Within rev-vdW-DF2, SiH3NMe2 adsorbate on the bare Ru(0001) surface (coverage 0.99 per nm², reacted: split into SiC2H6N (on Ru) and 3 × H (on Ru), 3 Si-H bonds opened) is found to have a shortest bond length between an Si atom of the adsorbate and an Ru atom of the surface of 2.34 Å.
a rutile cell of 8 TiO2 formula units with 1 Ti replaced with Al and 1 H inserted interstitially (lowest-energy configuration found, (001) film under 0% biaxial strain, space group P1, ideal rutile axes with a ≤ b, single domain, constant strain, 0 K) was studied in LDA (remark: the same calculation in r2SCAN+rVV10 missed its lab check; undoped rutile TiO2 comes out much too soft), where its isotropic average of the static dielectric tensor equals 118, its static out-of-plane permittivity equals 123, its a-axis static dielectric constant equals 99.9, its static ε_r along b equals 130 and its ε_c(0) equals 123.
Within r²SCAN+rVV10, SiH2 precursor or reactant on a fluorinated monoclinic HfO2(-111) surface with 18.3 fluorine atoms per nm² (molecularly adsorbed at 0.76 per nm²) (remark: the surface is metastable, as it has a lower form; a bond of the surface opens) is found to have a shortest bond length between an Si atom of the adsorbate and an F atom of the surface of 1.62 Å and a largest Si-H bond length change, adsorbed minus free molecule of -0.064 Å.
a pair of neutral H and Rb atoms in vacuum (lowest state found, positive when the dipole vector (− to +) points toward Rb) was studied in scalar-relativistic r²SCAN, where its dipole moment at a separation of 0.05 Å equals 0.50 D, its dipole moment at a separation of 0.07 Å equals 0.50 D, its dipole moment at a separation of 0.1 Å equals 0.50 D, its dipole moment at a separation of 0.125 Å equals 0.64 D, its dipole moment at a separation of 0.15 Å equals 0.83 D and its dipole moment at a separation of 0.2 Å equals 1.01 D.